Computed values

Compound	Symmetry	System	Theory	Remark	Result
SrMg2PtSi	I4mm	(100) surface, 11.0 Å film	r2SCAN meta-GGA	-	average DOS within approximately ±0.2 eV of the Fermi level 0.531 states/eV per atom
Co3NiIn12	Amm2	-	DFT (PBEsol)	-	atomic volume 20.2 Å^3/atom
Hf2AlN MAX phase	-	neutral interstitial H, 32-atom host supercell, chemical potentials taken from the elemental phases	HSE06 hybrid DFT	doubtful: it includes the strain energy of another functional's geometry	formation energy -0.02 eV
TaNbZn2	P4mm	-	mBEEF	-	average DOS within approximately ±0.4 eV of the Fermi level 0.782 states/eV per atom; mixing energy relative to TaZn and NbZn in the P4/nmm structure 0.087 meV atom⁻¹